[DFT-r2SCAN] LiF (space group #225), under uniaxial tension along [100], all other stress components relaxed: length of the most stretched Li–F bond at 0% tensile strain = 1.995 angstrom, length of the most stretched Li–F bond at 1% tensile strain = 2.015 angstrom, length of the most stretched Li–F bond at 2.5% tensile strain = 2.045 angstrom, length of the most stretched Li–F bond at 5% tensile strain = 2.094 angstrom, length of the most stretched Li–F bond at 7.5% tensile strain = 2.144 angstrom